formula	space group	method	remark	result
Ni2Ge3O8	C2/m	r2SCAN+U (on a learned potential's structures, which DFT didn't relax again where its forces were small, with any size correction from that potential's own relaxations)	here with no correction for the supercell's size	migration barrier for O by vacancies in all three directions 2.13 eV
Pt15B16As	Cm, No. 8	r²SCAN	-	volume 12 Å³ per atom
Pb5Bi3	I4/mcm	r2SCAN+rVV10	-	energy of formation 0.0 eV per atom
Cd24Zn7MnO32	Cm, No. 8	r²SCAN	-	computed band gap 0.0 eV
Cu3TiS4	I-42m	r2SCAN+rVV10	-	energy of formation -0.7 eV per atom
PtGeS	Pca2_1, No. 29	a fit to the RPA's screening (on r2SCAN's bands)	-	inverse range of the screening 1.38 Å⁻¹
Ce2Ni12P7	P-6, No. 174	r²SCAN	-	density 7.61 g/cm³; energy above competing phases 28 meV/atom; cohesive energy 4.94 eV/atom; states at Fermi level 0.66 per eV per atom
MgV2Ru3	P4/mmm, No. 123	r2SCAN+rVV10	-	volume 14 Å³ per atom